DFT results

According to r2SCAN+rVV10 on rescaled PBEsol geometries, cleavage fracture on a (0001) plane decorated with Bi_Co substitutional defects in hexagonal Co (P63/mmc) (1 Bi per 4 primitive in-plane unit cells (planar density 4.78 × 10¹⁴ cm⁻²), electrically neutral cell, fracture plane between layers initially 1.98 Å apart) (remark: the same calculation in PBEsol missed its lab check) has an E_seg per Bi atom (bulk → relaxed cleavage surface, negative values weaken cohesion) of -4.19 eV and a relative change in relaxed W_sep vs. the pure crystal of -62.7 %.